Computed values

With LDA+SOC, we obtain for HfTe$_{2}$ (space group P6$_{3}$mc) (at p = 4.5 GPa) a density of states within about 0.2 eV of the Fermi level of 0.340 states/eV per atom.
Calculations on TiMg$_{6}$O$_{8}$ (space group Fm-3m) (+1.5% [001] uniaxial strain) with GGA-PBEsol yield a lowest optical phonon at the zone centre (negative if imaginary) of 182.5 cm⁻¹.
Calculations on RbLi2AsBr6 (space group R-3, No. 148) with optB88-vdW yield a lowest optical phonon at the zone centre (negative if imaginary) of 47.28 cm⁻¹.
Calculations on AuSr$_{2}$As (space group R-3m) with GGA-PBEsol (remark: doubtful: the gap is so narrow that the bands may be inverted) yield a mean electron mass of 0.19 m_e.
Calculations on BeMgSbH (space group P3m1) with r2SCAN meta-GGA yield an energy of formation of -0.08 eV/atom.
With GGA-PBEsol, we obtain for Al6PAs5 (space group P3m1) a bulk modulus of 74 GPa.
Calculations on Ce2N2Se (space group P-3m1) with PET-OMat-S (machine-learned potential) (remark: without LO-TO splitting) yield a top optical phonon of 449 cm-1.
With r2SCAN+D3(BJ), we obtain for Hf2ZrSe3Te3 (space group P31m) a calculated band gap of 0.00 eV.